{"compound": "MnFeNi2", "space_group": "Cmmm", "system": "(100) in-plane biaxial strain of +1.2%", "method": "PET-OMat-S (machine-learned potential)", "strain energy E_s [meV per atom]": 2.870, "half-trace of the in-plane stress tensor (compression negative) [GPa]": 3.266}